Computed values

1. Ta2NbWS8 (P3m1, trigonal), Cl substituting for S (Cl_S) (site 4 of 8), on 1 of 32 sublattice sites: PET-MAD-S 1.6 (machine-learned potential) (remark: doubtful: it includes the strain energy of another functional's geometry) energy of substitution -0.57 eV
2. TiTa2VC3 (R3m, rhombohedral), neutral vanadium-on-Ta antisite (site 2 of 2), 28-atom simulation cell: HISS DOS near EF (about ±0.4 eV) 0.395 states/eV per atom
3. Fe5Co7Pt2 (C2/m, monoclinic), neutral Fe-on-Co antisite (Fe_Co) (next to 6 Co, 7 Fe and 1 Pt), 28-atom simulation cell: MS1 DOS near EF (about ±0.4 eV) 0.572 states/eV per atom, near-EF spin polarization -48.34 %, total magnetic moment per cell 57.17 μB, highest spin magnetic moment among all atomic sites 2.973 μB
4. BaAu11Zn (C2/m, monoclinic), In substituting for Au (In_Au) (next to 8 Au and 2 Zn), dopant: In, 4.55%: BLYP DOS near EF (about ±0.4 eV) 0.284 states/eV per atom
5. MgHfCuZn (F-43m): r2SCAN+SOC (remark: doubtful: it includes the strain energy of another functional's geometry) E_form -0.16 eV atom⁻¹
6. Nb3VN4 (P3m1, trigonal), neutral Nb monovacancy (v_Nb) (site 3 of 3), 32-atom simulation cell: vdW-DF-cx DOS near EF (about ±0.4 eV) 0.559 states/eV per atom
7. eulytite (bismuth orthosilicate), Re substituting for Bi (Re_Bi), on 1 of 8 sublattice sites: HSE06 unit-cell parameter a 10.24 Å, average distance from the impurity site to the 3 nearest atoms 1.990 Å, relative change in volume per atom -3.362 %
8. TaMo10 (C2/m, monoclinic), (110)-oriented surface, thickness t = 4.1 Å: rev-vdW-DF2 (remark: doubtful: it includes the strain energy of another functional's geometry) surface energy γ 3.33 J/m2
9. MnNi6Ga (P4/mmm, tetragonal), Fe substituting for Ni (Fe_Ni) (next to 4 Mn and 8 Ni), on 1 of 24 sublattice sites: PBEsol DOS near EF (about ±0.4 eV) 1.084 states/eV per atom, near-EF spin polarization 4.88 %, total magnetic moment per cell 21.27 μB, highest spin magnetic moment among all atomic sites 2.907 μB
10. Al3PAs2 (I-4m2, tetragonal), neutral Al monovacancy (V_Al) (next to 4 As), 30-atom supercell, elemental reference states: HSE06 (remark: doubtful: it includes the strain energy of another functional's geometry) formation energy 4.84 eV
11. PdAuSn4 (P4/mmm): PET-OMAD-S (machine-learned potential) bulk modulus K 77 GPa
12. RbAgS3, (001)-cut slab, thickness t ≈ 10 Å (ordered-cell indices), Se substitution at the outermost S sites: r2SCAN valence band maximum below the vacuum level 4.83 eV